Simulation summary

Q: What does r²SCAN+U give for a CuMnSbO6(1 0 0) slab [P42nm, No. 102] (terminated by 3 O, with CuMnSb, pattern: 2 of 2 that end so beneath, from the bulk band edges)?
A: The ionization energy is 7.9 eV.

Task: estimate the r²SCAN+rVV10 with HSE06 band edges result for a Cd vacancy (VCd) in MgCd4Te5 [I-4m2, No. 119] (site 4e at 0 0 0.2) (remark: further charges may be stable).
Answer: transition level above valence band (+2/0) 0.20 eV, transition level below conduction band (+2/0) 1.66 eV, transition level above valence band (-1/-2) 0.70 eV and transition level below conduction band (-1/-2) 1.16 eV